Calculated properties

orthorhombic Sc2Te3 (010) surface [Immm, orthorhombic], slab thickness = 11.5 Å by vdW-DF-cx → CBM depth below vacuum 4.42 eV
Rb2O, (10-10) film, roughly 14 Å in thickness, outermost Rb sites occupied by Na by DFT (r2SCAN) → CBM depth below vacuum 2.44 eV
orthorhombic LaUW2B8 [Amm2, orthorhombic] by DFT (PBEsol) → average distance between La and its 18 nearest neighbours 2.879 Å
trigonal CrRhAs [P31m, trigonal], copper on the chromium site (Cu(Cr)), 1 out of 9 by DFT (r2SCAN) (remark: not the ground state) → DOS within ~0.4 eV of EF 0.477 states/eV per atom, spin polarization near the Fermi level 32.76 %, total magnetic moment per cell 30.45 Bohr magnetons, largest local spin magnetic moment μ_spin 3.615 Bohr magnetons
wolframite-type ScTaO4 [P2/c], Al substituting for Ta, 1 in 4 by DFT (PBEsol) → total magnetic moment per cell 2 Bohr magnetons, largest local spin magnetic moment μ_spin 0.506 Bohr magnetons
orthorhombic InGaBAs3 [Imm2, orthorhombic] by DFT (LDA) → calculated HOMO-LUMO gap 0.093 eV
orthorhombic PbBrI (010) surface [Pnma, orthorhombic], slab thickness = 11.2 Å by DFT (r2SCAN) → CBM depth below vacuum 3.79 eV
Heusler Rh2CuSn (110) surface [Fm-3m, cubic], slab thickness = 6.5 Å by hybrid DFT (HSE06) → DOS within ~0.2 eV of EF 0.422 states/eV per atom